Computed values

crystal & system & functional & remark & result \\
\hline
gaseous IrOI & name: iodooxoiridium & ωB97M-V//ωB97X-D3(BJ) & a ground state's spin is unsure; spin-contaminated & Ir 5d character of the vertically ionized orbital 43 %; Ir 6s character of the vertically ionized orbital 29 %; O 2p character of the vertically ionized orbital 25 %; root-mean-square orbital radius r$_{rms}$ of the electron removed by vertical ionization 1.5 Å \\
gaseous Ir(Me-amd)(CO) & name: carbonyl(N,N'-dimethylacetamidinato)iridium & ωB97M-V//ωB97X-D3(BJ) & - & Ir 5d character of the vertically ionized orbital 61 %; N 2p character of the vertically ionized orbital 31 %; root-mean-square orbital radius r$_{rms}$ of the electron removed by vertical ionization 1.6 Å \\